r²SCAN+D3(BJ) run on ordered InTe₀.₁₂₅S₀.₂₅Se₀.₆₂₅ [P3m1, no. 156], P_{S} defect (site 1 of 2), 1 out of 6 finished: unit-cell edge length a = 4.039 Å, lattice constant c = 33.47 Å, mean distance between the dopant and its 3 nearest neighbours = 2.522 Å, relative change in mean atomic volume = -0.136 %
DFT-r2SCAN run on GaAl3N4 [P21] finished: unit-cell edge length a = 5.412 Å, b = 5.037 Å, lattice constant c = 6.248 Å
DFT-r2SCAN run on Ac2FeN3 [Immm], Ti substituting for Fe, 1 in 6 finished: unit-cell edge length a = 3.844 Å, b = 3.942 Å, lattice constant c = 13.14 Å, mean distance between the dopant and its 4 nearest neighbours = 2.039 Å, relative change in mean atomic volume = 0.991 %
r²SCAN+D3(BJ) run on 4Ha-TaSe₂, C_{Se} defect (site 1 of 4), 1 out of 32 (remark: doubtful: the cells may differ in a second way, such as a distortion that only some of them made, so their differences needn't come from the stated change) finished: unit-cell edge length a = 3.449 Å, lattice constant c = 25.62 Å, relative change in mean atomic volume = -0.182 %